DFT results

Ga4SnS7 (space group Pc) | r2SCAN meta-GGA | ΔE_f -0.78 eV/atom